When a film of Pa-3 CuS2(110) on Pm-3m NiAl(110) is calculated with r2SCAN+rVV10, the work of separation is 1.97 J/m², the shortest distance across is 2.22 Å and the contact potential is 0.566 eV.
We ran r2SCAN+rVV10 on a film of P21/m ZrTe3(10-1) on Fm-3m Cu(111), fit 3 and found that its work of separation is 1.71 J/m², its shortest distance across is 2.50 Å and its contact potential is -0.290 eV.
When a film of Fm-3m LaS(100) on Cmcm ScGe2(010) is calculated with r2SCAN+rVV10, the work of separation is 1.92 J/m², the shortest distance across is 3.02 Å and the contact potential is -3.07 eV.
We ran r2SCAN+rVV10 on R-3m Bi(01-12) on F-43m NbRuSb(110) and found that its shortest distance across is 2.71 Å and its interface dipole is -0.144 eV.
We ran r2SCAN+rVV10 on the Os(10-10)/1L-ZrNCl contact and found that its unrelaxed work of separation is 0.552 J/m², its spacing is 2.69 Å, its work function of the contact is 5.10 eV and its change of vacuum level on adding the sheet is -0.417 eV.
When a film of R-3m Ba3Nb2O8(0001) on I-42d AgAlSe2(103) is calculated with r2SCAN+rVV10, the work of separation is 0.557 J/m², the shortest distance across is 2.16 Å and the interface dipole is -2.08 eV.
We ran r2SCAN+rVV10 with HSE06 band edges on Fm-3m Au(111) on R-3m RbLaO2(0001) (remark: this method failed a lab check: a barrier's change between two metals on one substrate) and found that its electron barrier is 4.05 eV and its hole barrier is 0.698 eV.
We ran r2SCAN+rVV10 on a film of P4/nmm TaMoN(001) on P63/mmc MnTe(11-20) and found that its shortest distance across is 3.05 Å and its interface dipole is -1.52 eV.
When a film of P21/m MoTe2(001) on P-6m2 MoP(10-11) is calculated with r2SCAN+rVV10, the work of separation is 1.25 J/m², the shortest distance across is 2.67 Å and the contact potential is 0.311 eV.
We ran r2SCAN+rVV10 on a film of Cmcm Hf3AlN(001) on P-4m2 InGaP2(112) [zincblende (110)] and found that its shortest distance across is 2.48 Å and its interface dipole is -1.01 eV.
When an I4/mmm TiAl3(101)/Pna21 ZnSiN2(010) Schottky contact, fit 2 is calculated with r2SCAN+rVV10 with HSE06 band edges (remark: this method failed a lab check: a barrier's change between two metals on one substrate), the electron barrier is 2.04 eV and the hole barrier is 2.84 eV.
When GaAs0.5625P0.1875Sb0.25/Ge on Ge(110) is calculated with HSE06 + spin-orbit coupling (remark: this method failed a lab check: barrier for electrons), the electron barrier from the first layer into the second is -0.122 eV.
When a film of P4/mmm MnPt(101) on P212121 BaSiO3(001) is calculated with r2SCAN+rVV10, the shortest distance across is 2.22 Å and the interface dipole is 3.73 eV.
We ran r2SCAN+rVV10 on hexagonal hafnium tantalum aluminum carbide HfTaAlC in P-6m2, no. 187 and found that its shear modulus is 127 GPa and its Young's modulus is 309 GPa.
We ran r2SCAN+rVV10 on a film of R-3m PtTe(0001) on F-43m GaAs(111)B (remark: this method failed a lab check: work of separation) and found that its work of separation is 0.449 J/m².
We ran r2SCAN+rVV10 with HSE06 band edges on Pmc21 ScAlN2(100) [wurtzite (11-20)] on Pnma Mg2SiO4(100) and found that its valence offset (film less substrate) is 3.33 eV and its conduction offset (film less substrate) is 0.755 eV.
We ran r2SCAN+rVV10 with HSE06 band edges on F-43m CdTe(110) on Pm-3m K3AuO(110) and found that its valence offset (film less substrate) is -1.16 eV and its conduction offset (film less substrate) is -1.27 eV.
We ran r2SCAN+rVV10 with HSE06 band edges on a Fm-3m Au(111)/Fm-3m Na2S(111) Schottky contact (remark: this method failed a lab check: a barrier's change between two metals on one substrate) and found that its electron barrier is 1.84 eV and its hole barrier is 1.75 eV.
When the SiGe(110)–IrSi interface is calculated with r2SCAN with HSE06 band edges, the electron barrier is 0.784 eV and the hole barrier is 0.250 eV.
We ran r2SCAN+rVV10 on a film of P-62m Pd2Si(0001) on P21/c TlAsS2(10-1) (remark: this method failed a lab check: work of separation) and found that its work of separation is 0.924 J/m².
When CdPSe3 on Bi2Te3 is calculated with HSE06 with r2SCAN's spin-orbit shift, the computed upper sheet's gap is 2.37 eV.
When 1L-MgI2/1L-PtSeS is calculated with r2SCAN+rVV10, the binding energy is 11.2 meV/Å², the spacing is 3.58 Å and the interface dipole is -0.160 eV.
We ran r2SCAN with hybrid band edges on an Al0.9La0.1O1.5/GaN stack (remark: a learned potential made the glass) and found that its hole barrier is 1.34 eV.
When Pnma PtSi(101) on R3m InSe(0001) is calculated with r2SCAN+rVV10 with HSE06 band edges (remark: this method failed a lab check: a barrier's change between two metals on one substrate), the electron barrier is 0.149 eV and the hole barrier is 0.975 eV.
We ran r²SCAN on a Si0.6Sr0.4O0.97N0.42/GaN stack (remark: a learned potential made the glass) and found that its insulator density is 3.36 g/cm³ and its insulator's optical permittivity is 2.89.
We ran r2SCAN+rVV10 with HSE06 band edges on C2/m CuAl(001) on R-3m NaYS2(10-14) (remark: this method failed a lab check: a barrier's change between two metals on one substrate) and found that its electron barrier is 0.643 eV and its hole barrier is 2.54 eV.
We ran r2SCAN+rVV10 with HSE06 band edges on P63/mmc TaS2(0001) on R-3m NaTlO2(10-14) (remark: this method failed a lab check: a barrier's change between two metals on one substrate) and found that its electron barrier is 1.14 eV and its hole barrier is 0.692 eV.
We ran r2SCAN+rVV10 with HSE06 band edges on a Pnma Ni2Si(101)/P-3m1 SrMg2As2(0001) Schottky contact (remark: this method failed a lab check: a barrier's change between two metals on one substrate) and found that its electron barrier is 0.810 eV and its hole barrier is 1.05 eV.
When a film of P-3m1 BaMg2As2(0001) on Fm-3m KF(100), fit 2 is calculated with r2SCAN+rVV10, the work of separation is 0.606 J/m², the shortest distance across is 2.05 Å and the interface dipole is 3.04 eV.
We ran r2SCAN+rVV10 on a film of P42/nmc HgI2(001) on P42/mnm SnO2(100) and found that its work of separation is 0.213 J/m², its shortest distance across is 3.27 Å and its interface dipole is -0.488 eV.
When a film of P63/mmc LaSeF(0001) on R3m Sb2TeSe2(0001) is calculated with r2SCAN+rVV10, the work of separation is 0.223 J/m² and the shortest distance across is 3.23 Å.
We ran r2SCAN+rVV10 on a film of Pmmn Cu3Sn(021) on P63mc CdSe(10-10) (remark: this method failed a lab check: work of separation) and found that its work of separation is 0.838 J/m².